DFT results

gas-phase conversion of WOCl4 to WO(OOH)Cl3 via protonolysis by H2O2 with release of HCl / ωB97X-D3(BJ) / entropy change from separated reactants to the transition state on the singlet potential energy surface at 298 K and 1 bar -165.3 J/(mol K) / ΔZPVE from the separated reactants to the singlet TS -8.2 kJ mol⁻¹
gas-phase silylation Ni(CH2CHCH2)Cp + SiH2Cl2 → Ni(SiHCl2)Cp + CH3CHCH2 / ωB97X-D3(BJ) / entropy change from separated reactants to the transition state on the singlet potential energy surface at 298 K and 1 bar -167.9 J/(mol K) / ΔZPVE from the separated reactants to the singlet TS 1.1 kJ mol⁻¹
gas-phase formation of SiHCl2CH2CH3 and AlH(C2H5)2 from SiH2Cl2 and Al(C2H5)3 via ligand exchange / ωB97X-D3(BJ) / entropy change from separated reactants to the transition state on the singlet potential energy surface at 298 K and 1 bar -202.3 J/(mol K) / ΔZPVE from the separated reactants to the singlet TS 12.3 kJ mol⁻¹
gas-phase reaction SiCl3(CH2CH2CH3) + SiF(OH)(OSiH3)2 → SiCl2(CH2CH2CH3)(OSiF(OSiH3)2) + HCl, second reactant: a molecular model of a silanol beside a fluoride; surface modeled: silica / ωB97X-D3(BJ) / entropy change from separated reactants to the transition state on the singlet potential energy surface at 298 K and 1 bar -236.9 J/(mol K) / ΔZPVE from the separated reactants to the singlet TS 1.6 kJ mol⁻¹